First-principles data

DFT (r2SCAN) run on Pd4AuS (space group C2/c) finished: EFG V_zz (Au) = 2.93 ×10²¹ V/m², (V_xx − V_yy)/V_zz at the Au site = 0.05, Au NQCC (absolute value) = 38.7 MHz, highest Au NQR frequency = 19.4 MHz
r²SCAN shifted to the HSE06 gap run on NaCa3IrO6 (space group R-3c) finished: direct contribution to the absorption coefficient at 589 nm = 8.3 per μm
DFT (r2SCAN) run on CrPdAs (space group P-62m) finished: Curie point = 583 K, magnon stiffness constant D = 470 meV Å², A_exch = 13 pJ/m
DFT (r2SCAN) run on Ca2Pt3AuSi4 (space group P-4m2) finished: EFG V_zz (Au) = 4.39 ×10²¹ V/m², (V_xx − V_yy)/V_zz at the Au site = 0.00